Within HSEsol, the point defect Va_{V}^{0} (16-fold site) in Ti2 V11 (space group R-3m, no. 166) (periodic cell with 52 atoms) is found to have a density of states within about 0.4 eV of the Fermi level of 0.879 states/eV per atom.

A (010)-oriented film of Cd1 Mg1 Te3 Zn1 (~9 Å thick, indexed on the ordered crystal's axes, outermost Te replaced by S) was studied in DFT-PBEsol, where its mean distance to the nearest neighbour equals 2.451 Å, its height between the outermost atoms equals 6.187 Å and its distance from a replaced site to the nearest atom of the rest of the film equals 2.282 Å.

Within DFT-PBEsol, the point defect v_{Zn}^{0} (next to 4 Nb and 8 Zn) in Nb1 Zn6 Zr1 (space group P4/mmm, no. 123) (periodic cell with 32 atoms) is found to have a density of states within about 0.4 eV of the Fermi level of 0.600 states/eV per atom.

Within PET-MAD-S 1.6 (machine-learned potential), Mo3 Ta1 Ti1 (space group Fmm2, no. 42) is found to have a shear modulus (Hill average) of 64.45 GPa, a Young's modulus (Hill average) of 171.1 GPa, a Poisson's ratio (Hill average) of 0.327, a longitudinal speed of sound in a polycrystal of 4.869 km/s, a transverse speed of sound in a polycrystal of 2.468 km/s and an elastic Debye temperature of 325.4 K.

Within TM, Y substituting for Zr (11-fold site) in Zr4Sn (space group Imma) (12.5% Y) is found to have a density of states within about 0.4 eV of the Fermi level of 1.141 states/eV per atom.

Within DFT-PBEsol, Ag3 Au1 Ca1 In2 Mg1 (space group Cm, no. 8) is found to have a volume of 19.6 Å³/atom.

Within DFT-HSE06, the point defect Au_{Pd} (4-fold site) in Pd3 Si4 Y2 Zn1 (space group P-4m2, no. 115) (1 out of 12) is found to have a density of states within about 0.4 eV of the Fermi level of 0.265 states/eV per atom.

The (101) face of Ca1 Pd4 Sn2 (space group I4/mcm, no. 140) (14.5 Å thick film) was studied in DFT-HSE06, where its work function equals 4.06 eV.